compound, symmetry, case, theory, remark, volume [A^3/atom]
orthorhombic Bi2In2KY, Pmm2, under 3 GPa pressure, PET-OMat-S (machine-learned potential), doubtful: it relaxed to a cell whose proportions differ from the given one's by over 8%, 29.2